Calculated properties

Task: estimate the r2SCAN on HSE06 geometries result for Sc on Hf's site next to interstitial Cu in monoclinic HfO2 [P21/c] (charge +1, spin 1/2, about C1 symmetry, nucleus: O with 1 Cu at 1.93 Å and 3 Hf at 2.15 to 2.21 Å, 1.93 Å from the atom with the most spin).
Answer: quadrupole coupling eQVzz/h of ¹⁷O -3.36 MHz and net spin on the atom (in its Voronoi cell) 0.100 electrons

Task: estimate the r2SCAN on HSE06 geometries result for a Si_Hf-H_i pair in ordered Hf0.5Zr0.5O2 [Pc] (polar orthorhombic phase, Hf and Zr in alternate (001) planes, charge 0, spin 1/2, about C1 symmetry, nucleus: O with 1 H at 1.00 Å, 2 Zr at 2.17 to 2.29 Å and 1 Hf at 2.22 Å, 2.81 Å from the atom with the most spin) (remark: this charge is never the stable one).
Answer: quadrupole coupling eQVzz/h of ¹⁷O -5.47 MHz and net spin on the atom (in its Voronoi cell) 0.086 electrons

Q: What does r2SCAN on HSE06 geometries give for Cr_Al in corundum (Al2O3) (charge +2, spin 1/2, about C1 symmetry, nucleus: O with 3 Al at 1.88 to 2.02 Å and 1 Cr at 1.96 Å, 1.96 Å from the atom with the most spin)?
A: The quadrupole coupling eQVzz/h of ¹⁷O is 3.29 MHz and the net spin on the atom (in its Voronoi cell) is 0.009 electrons.

Task: estimate the r2SCAN on HSE06 geometries result for C on O's site next to Nb on Zr's site in monoclinic ZrO2 [P21/c] (charge 0, spin 1/2, on the O site with 4 Zr at a mean 2.21 Å, about C1 symmetry, nucleus: O with 3 Zr at 2.05 to 2.17 Å, 2.95 Å from the atom with the most spin) (remark: this charge is never the stable one).
Answer: quadrupole coupling eQVzz/h of ¹⁷O -0.51 MHz and net spin on the atom (in its Voronoi cell) 0.024 electrons

Task: estimate the r2SCAN on HSE06 geometries result for Bi_Y in cubic Y2O3 (charge -3, spin 1/2, on the Y site with 6 O at a mean 2.28 Å, about C1 symmetry, nucleus: O with 3 Y at 2.14 to 2.26 Å, 3.26 Å from the atom with the most spin) (remark: this charge is never the stable one).
Answer: quadrupole coupling eQVzz/h of ¹⁷O -1.26 MHz and net spin on the atom (in its Voronoi cell) 0.019 electrons

Q: What does r2SCAN on HSE06 geometries give for Co_La in hexagonal La2O3 [P-3m1] (charge -2, spin 1, about C1 symmetry, nucleus: O with 1 Co at 2.29 Å and 5 La at 2.54 to 2.84 Å, 2.29 Å from the atom with the most spin)?
A: The quadrupole coupling eQVzz/h of ¹⁷O is -0.99 MHz and the net spin on the atom (in its Voronoi cell) is 0.036 electrons.

Q: What does PBEsol on HSE06 geometries give for a Li_Mg-N_O pair in cubic MgO [Fm-3m] (charge +1, spin 1/2, about C1 symmetry, nucleus: O with 6 Mg at 2.09 to 2.16 Å, 2.77 Å from the atom with the most spin) (remark: this charge is never the stable one; the sign means little, as η is near 1)?
A: The quadrupole coupling eQVzz/h of ¹⁷O is -0.64 MHz.

Task: estimate the r2SCAN on HSE06 geometries result for an Y_Hf-H_i pair in hafnon (HfSiO4) (charge -1, spin 1/2, about C1 symmetry, nucleus: O with 1 Si at 1.62 Å, 1 Hf at 2.14 Å and 1 Y at 2.25 Å, 1.99 Å from the atom with the most spin) (remark: this charge is never the stable one).
Answer: quadrupole coupling eQVzz/h of ¹⁷O -2.73 MHz and net spin on the atom (in its Voronoi cell) 0.072 electrons

Task: estimate the PBEsol on HSE06 geometries result for a Mg_Ti-Mg_Ti pair in rutile (TiO2) (charge -1, spin 1/2, about C1 symmetry, nucleus: O with 1 O at 1.32 Å, 1 Mg at 2.07 Å and 1 Ti at 2.16 Å, with the most spin) (remark: this charge is never the stable one; the sign means little, as η is near 1).
Answer: quadrupole coupling eQVzz/h of ¹⁷O -13.8 MHz

Q: What does r2SCAN on HSE06 geometries give for Mg on Si's site next to interstitial Cu in alpha-quartz SiO2 [P3221] (charge +2, spin 3/2, about C1 symmetry, nucleus: O with 1 Si at 1.68 Å and 1 Mg at 1.93 Å, 3.18 Å from the atom with the most spin)?
A: The quadrupole coupling eQVzz/h of ¹⁷O is -12.9 MHz and the net spin on the atom (in its Voronoi cell) is 0.770 electrons.